Crystal & System & Method & Remark & Energy barrier for the surface reaction from the adsorbed initial state [eV] \\
\hline
dissociation of adsorbed HCOO into adsorbed HCO and O on Ru(10$\bar{1}$5) & - & rev-vdW-DF2 & this method missed its lab check; a much lower path may exist & 1.16 \\
the reaction MoH2Cp2* → MoH2(Cp)* + (Cp)* on Mo(110) precovered with 11.4 H per nm² & 1.75 nm² cell & RPBE//rev-vdW-DF2 & an adsorbed state may be short-lived; the top lies below the separated reactants or products & -0.01 \\